Calculated properties

Q: What does DFT (LDA) give for Gd-substituted polar orthorhombic Hf0.5Zr0.5O2 with Gd on 6.25% of cation sites and 1.56% of the O sites vacant to compensate it (clamped to the polar phase's (001) plane at -2% biaxial strain, in its own lowest orientation, one quasi-random Hf15Zr15Gd2O63 cell) (remark: not checked against measurements)?
A: The smallest pseudocubic lattice constant is 4.915 Å, the pseudocubic lattice parameter bpc, with apc ≤ bpc ≤ cpc is 5.109 Å and the largest of the three pseudocubic cell lengths is 5.236 Å.